| formula | space group | system | functional | remark | result |
|---|---|---|---|---|---|
| Si2CN4 | Aea2 | vanadium (V, which isn't a vacancy) on Si's site | HSE06 | the carriers may be the host's own; a charge may not be stable; this method missed its lab check | lowest thermodynamically stable charge state -2 e |
| Nb segregated at the Σ3 (112)[1-10] symmetric tilt grain boundary in fcc Ir | - | Γ = 1/0.72 atoms/nm² | RPBE | only its sign in r2SCAN was checked against measurements | solute-induced change in the work of separation per solute atom in the Rice-Wang model, solute staying where cleavage leaves it (negative = embrittling) 0.04 eV |
| reaction Ru(CH2CHCHCH2)(PhEt)* → Ru(CH2CHCHCH2)* + PhEt* on Ru(0001) precovered with 7.5 O per nm² | - | 1.59 nm² cell, PhEt: ethylbenzene | harmonic transition-state theory on rev-vdW-DF2 | this method missed its lab check on clean surfaces' barriers; an adsorbate's ring lies on the surface, and has nearly left its metal; an adsorbed state may be short-lived; the saddle is mainly another motion than the bond's breaking; may be too fast, as any rise to the separated fragments isn't counted | log10 of the forward rate coefficient in s⁻¹ at 200 °C 12.5; log10 of the forward rate coefficient in s⁻¹ at 300 °C 12.6; log10 of the forward rate coefficient in s⁻¹ at 400 °C 12.7 |
| amorphous indium zinc oxide with an atomic In:Zn ratio of 1:2 | - | Zn atom (bonded to 4 O; 3.44 Å from the defect) at an O vacancy with one H 2.9 Å away (charge -1; as H on metal; the missing O was bonded to 4 Zn; the metals nearest to the vacant site are Zn at 1.5 Å, Zn at 1.6 Å, Zn at 1.8 Å, Zn at 2.3 Å and Zn at 3.2 Å) | r2SCAN | such values missed their lab check; a learned potential made the glass; it may ionize in a larger cell; metals trap two of the electrons, and in HSE06 such forms are almost never as stable as charge +1 | ⁶⁷Zn C_Q -6.2 MHz; EFG asymmetry parameter η 0.73 |
| bare Co(0001) surface | - | surface Co atom (bonded to 9 Co, and to N of the adsorbate; 0.2 Å above the adsorbate-free surface's top heavy atom) beside intact adsorbed NH3, surface coverage 1.19 nm⁻² | r²SCAN on r²SCAN+rVV10 geometries | - | Bader atomic charge q(Co) in the electronic ground state 0.15 e; Bader charge on Co in the core-hole state, including the charge of the hole 0.04 e; ground-state μ_spin(Co) 1.81 Bohr magnetons; site-resolved Co spin moment after core-hole creation 0.55 Bohr magnetons |
| Al(CH3CH(CH2)CH3)3 adsorbed on Al/Sc-terminated Al3Sc(111) precovered with 6.9 Cl per nm² | - | slab area 2.03 × 10⁻¹⁴ cm² per cell | optB88-vdW//rev-vdW-DF2 | the same calculation in rev-vdW-DF2 missed its lab check on clean surfaces | surface binding energy of the adsorbate, Eb (negative if bound) -1.21 eV |
| dissociation of adsorbed MoO2F2 into adsorbed MoO2F and F on C2H5-precovered Mo(110) (3.6 C2H5 per nm²) | - | slab area 1.12 × 10⁻¹⁴ cm² per cell | harmonic transition-state theory on optB88-vdW//rev-vdW-DF2 | the same calculation in rev-vdW-DF2 missed its lab check on clean surfaces' barriers; may be too fast, as any rise to the separated fragments isn't counted | log10 of the forward rate coefficient in s⁻¹ at 200 °C 7.9; log10 of the forward rate coefficient in s⁻¹ at 300 °C 8.8; log10 of the forward rate coefficient in s⁻¹ at 400 °C 9.5; log10 of the reactive sticking probability at 300 °C, assuming no blocking by the layer 0.0 |
| H diffusion along the coincidence interface of Mo(110) with N-terminated TiN(111) | - | matched at 14:13 surface cells, rotated by 0.8°, TiN strained by 0.2% and -2.7% | RPBE | the same calculation in r2SCAN missed its lab check; an idealized interface | solute segregation energy from the preferred site in bulk molybdenum (negative for binding) -0.70 eV |
| perovskite (SrZrO3)_8 cell with Gd occupying 2 of the Sr positions and 1 more left vacant | - | most stable configuration found, stress-free, Pm symmetry | r²SCAN+rVV10 | not checked against measurements | average Sr–ligand bond length 2.618 angstrom; minimum bond length around Sr 2.427 angstrom; Sr-site ECoN 7.3; maximum deviation of strontium from its ideal crystallographic position 0.28 angstrom; average Gd–ligand bond length 2.454 angstrom; minimum bond length around Gd 2.313 angstrom |
| the gas-phase silylation Ta((CH3)3CN)(N(CH3)2)3 + SiHCl3 → Ta((CH3)3CN)(N(CH3)2)2(SiCl3) + HN(CH3)2 | - | - | ωB97M-V on a saddle from the learned potential OrbMol-v2 | not checked against measurements; DFT didn't confirm this saddle | zero-point-exclusive TS energy relative to the reactants at infinite separation (S = 0 path, elementary step 2 of 2) 38.8 kJ mol⁻¹ |
| amorphous Ga2O3 | - | O atom (bonded to 3 Ga; 2.55 Å from the defect) at an O vacancy (charge +2; the missing O was bonded to 3 Ga; nearest metals Ga at 2.4 Å, Ga at 2.5 Å, Ga at 2.7 Å, Ga at 3.1 Å and Ga at 3.7 Å) | r2SCAN | such values missed their lab check; a learned potential made the glass; includes a lasting rearrangement of the glass | NQCC C_Q for ¹⁷O 6.67 MHz; EFG asymmetry parameter η 0.08 |
| aqueous conversion of [TaO(C5H7O2)2(OH)] (distorted octahedral, singlet, ligand bound by 4 carbonyl O) to [TaO(C5H7O2)(C5H8O2)(OH)2] (octahedral, singlet, ligand bound by 3 carbonyl O, protonated at carbonyl O) | - | balanced by liquid water; ligand, in any protonation state: acetylacetonate | PBE0-D3(BJ)/SMD//B3LYP-D4 with no outer waters | not checked against measurements | standard Gibbs free energy change at 25 °C 27.2 kJ mol⁻¹ |